First-principles data

| Compound | Symmetry | Method | Remark | Result |
|---|---|---|---|---|
| BaNi2Si4 | I4/mmm, #139 | r2SCAN | - | average volume per atom 19.3 Å3/atom |
| NaLu2TaO4F4 | I-4, #82 | r2SCAN | - | density 7.75 g/cm³; energy relative to competing phases 41 meV/atom; E_coh per atom 6.41 eV atom⁻¹ |
| VNi2Sb2 | I-42d | r²SCAN+rVV10 | - | average volume per atom 18.7 Å3/atom |
| LaCo3Ni2 | P6/mmm | r²SCAN+rVV10 | the magnetic order is undecided | magnetization M 0.84 μB per atom |
| NaRhSe2 | P-3m1, #164 | r2SCAN | - | energy relative to competing phases -59 meV/atom |
| TaOsAs | Pnma | r2SCAN | - | average volume per atom 15.4 Å3/atom |
| ScMgRuCu | F-43m | r2SCAN | - | density 6.18 g/cm³; energy relative to competing phases 103 meV/atom; E_coh per atom 4.21 eV atom⁻¹; N(EF) 0.25 per eV per atom |
| SrCrSb | P4/nmm, #129 | HSE06 | - | calculated bandgap energy 0.57 eV |